First-principles data

LDA predicts that ordered In<sub>0.5</sub>Al<sub>1.5</sub>O<sub>3</sub> (space group Cm, monoclinic) has a mean electron mass of 0.36 electron masses.
PBEsol gives KRb2Ag3Sb2 (space group R-3m) a mean electron mass of 0.31 electron masses.